r2SCAN predicts that La3Mg2Al (P4/mmm) has a formation energy of -0.21 eV per atom.
r2SCAN+rVV10 gives Rb₄Pu₃SbTe₈ (R-3m) a formation energy of -1.25 eV per atom.
r2SCAN predicts that Hf₂TiCu₄Si₄ (Immm) has a formation energy of -0.50 eV per atom.
r2SCAN gives Ba₅(BO₃)₃Cl (C222₁) a formation energy of -3.05 eV per atom.